Calculated properties

At the DFT (r2SCAN) level, the Al₄GaN₂As₃(11-20) surface (R3m) (5.5 Å thick film) (remark: doubtful: the cells may differ in a second way, such as a distortion that only some of them made, so their differences needn't come from the stated change) shows an IP of 5.33 eV. As measured, undoped ZnO (phase not stated) has a band gap of 3.4 eV (bulk, experimental value). At the DSH level, Vac_Zn× (site 3 of 3) in ZnO (R3m) (24 atoms per supercell) (remark: doubtful) shows a calculated largest spacing between adjacent energy levels near the Fermi level of 1.407 eV.